{"formula": "cadmium tin phosphide", "sg": "R3m", "xc": "PBEsol", "atomic volume [Å³/atom]": 25}
{"formula": "aluminum gallium nitride AlGa3N4", "sg": "P-43m", "xc": "PET-OMat-S (machine-learned potential)", "atomic volume [Å³/atom]": 11}
{"formula": "HfTiBr5Cl3", "sg": "P1", "xc": "PBE+D3(BJ)", "mass per unit volume [g/cc]": 4.170, "average nearest-neighbor distance [Å]": 2.417, "lattice parameter a [Å]": 6.208, "lattice parameter b [Å]": 6.358, "unit-cell edge length c [Å]": 7.659, "average nearest-neighbor distance for chlorine atoms [Å]": 2.379}
{"formula": "ZrMoSe2Te2", "sg": "P3m1", "case": "Se-site Sb (next to 3 Zr), 12.5% Sb", "xc": "rev-vdW-DF2", "lattice parameter a [Å]": 3.536, "unit-cell edge length c [Å]": 13.82, "average bond length at the dopant site (3 nearest neighbors) [Å]": 2.904, "per-atom volume change ΔV/V0 [%]": -0.170}
{"formula": "PtGeSb2Te5", "sg": "P3m1", "xc": "rev-vdW-DF2", "lattice parameter a [Å]": 4.167, "unit-cell edge length c [Å]": 16.84}
{"formula": "manganese cadmium vanadium oxide MnCdV2O7", "sg": "C2", "xc": "LDA", "effective mass of electrons [mₑ]": 2.32}
{"formula": "LiNiOS", "sg": "P3m1", "xc": "PET-OMat-S (machine-learned potential)", "remark": "doubtful: it relaxed to a cell whose proportions differ from the given one's by over 8%", "atomic volume [Å³/atom]": 12}
{"formula": "Si5C", "sg": "P3m1", "case": "C-site N, 1 in 4", "xc": "GFN1-xTB (tight binding)", "DOS within ~0.4 eV of EF [states/eV per atom]": 0.164}
{"formula": "LaGe2TaO8", "sg": "I-4m2", "xc": "PBEsol", "K0 [GPa]": 181}
{"formula": "indium gallium aluminum arsenide InGa2AlAs4", "sg": "P3m1", "case": "neutral missing As atom (next to 1 Al and 3 Ga), 32-atom cell", "xc": "PBEsol", "mean outward NN displacement Δr around the defect [Å]": -0.131, "displacement d_max of the most displaced host atom [Å]": 0.570}
{"formula": "K2SnGeSb2", "sg": "P3m1", "xc": "PBE0", "theoretical largest energy gap near the Fermi level [eV]": 1.004, "theoretical energy separation between the highest filled and lowest empty states [eV]": 1.004}
{"formula": "rhombohedral tungsten disulfide", "xc": "PBE+D3(BJ)", "heat of formation [eV/atom]": -1.0, "experiment": "WS2 (P63/mmc): formation enthalpy -62 kcal/mol (298 K)"}